{"formula": "a-Ta2O5 slab with 4.7 surface OH per nm²", "case": "reaction O-H* + MoO2Br2 → O-MoO2Br* + HBr, 1.27 nm² cell, gas at 10 Pa", "xc": "transition-state theory on ωB97M-V//r²SCAN+rVV10", "remark": "r2SCAN+rVV10 missed its lab check on sticking probabilities; a lower path may exist; includes a surface proton's move; one patch of a glass that a learned potential made; the product isn't quite the equation's; the slab has a lower form; with estimated vibrations", "base-10 logarithm of the per-site net rate in s⁻¹ at 150 °C, assuming no competing reactions": 4.2, "base-10 logarithm of the per-site net rate in s⁻¹ at 250 °C, assuming no competing reactions": 4.1, "base-10 logarithm of the per-site net rate in s⁻¹ at 350 °C, assuming no competing reactions": 4.0, "base-10 logarithm of the per-site net rate in s⁻¹ at 450 °C, assuming no competing reactions": 3.8}
{"formula": "germanium triphosphide", "sg": "R-3m", "case": "r2SCAN structure", "xc": "r²SCAN + spin-orbit coupling + Boltzmann transport with a constant relaxation time", "remark": "the same calculation in r2SCAN missed its lab check on Hall coefficients for a constant mean free path", "295 K ordinary Hall coeff. (low field, B along a, − for electrons, + for holes) [×10⁻¹⁰ m³/C]": -5.39, "low-field ordinary RH (295 K, H ∥ c) [×10⁻¹⁰ m³/C]": -4.60, "direction-averaged ordinary low-field Hall coefficient RH at 295 K (negative for electrons) [×10⁻¹⁰ m³/C]": -5.13}